Simulation summary

[Boltzmann equation in r²SCAN+U] Ti2Fe2O7 (P-1), temperature: 300 (remark: without scattering by spins): κl,avg at T = 300 K from r²SCAN+U = 6.18 W m-1 K-1, minimum over directions of the lattice thermal conductivity κl at 300 K from Boltzmann transport using r2SCAN with a Hubbard U correction = 5.55 W m-1 K-1, lattice thermal conductivity anisotropy κ_max/κ_min at 300 K (r2SCAN+U, BTE) = 1.30
[Boltzmann equation in r²SCAN+U] SnNiLiO4 (Imma), temperature: 300 (remark: without scattering by spins): κl,avg at T = 300 K from r²SCAN+U = 10.66 W m-1 K-1, minimum over directions of the lattice thermal conductivity κl at 300 K from Boltzmann transport using r2SCAN with a Hubbard U correction = 9.02 W m-1 K-1, lattice thermal conductivity anisotropy κ_max/κ_min at 300 K (r2SCAN+U, BTE) = 1.39
[Boltzmann equation in r²SCAN+U] Mn2HgCuO6 (C2/m), temperature: 300 (remark: without scattering by spins): κl,avg at T = 300 K from r²SCAN+U = 20.9 W m-1 K-1, minimum over directions of the lattice thermal conductivity κl at 300 K from Boltzmann transport using r2SCAN with a Hubbard U correction = 15.70 W m-1 K-1, lattice thermal conductivity anisotropy κ_max/κ_min at 300 K (r2SCAN+U, BTE) = 1.57
[Boltzmann equation in r²SCAN+U] NiSb2O6 (P42/mnm), temperature: 300 (remark: without scattering by spins): κl,avg at T = 300 K from r²SCAN+U = 30.99 W m-1 K-1, minimum over directions of the lattice thermal conductivity κl at 300 K from Boltzmann transport using r2SCAN with a Hubbard U correction = 28.90 W m-1 K-1, lattice thermal conductivity anisotropy κ_max/κ_min at 300 K (r2SCAN+U, BTE) = 1.22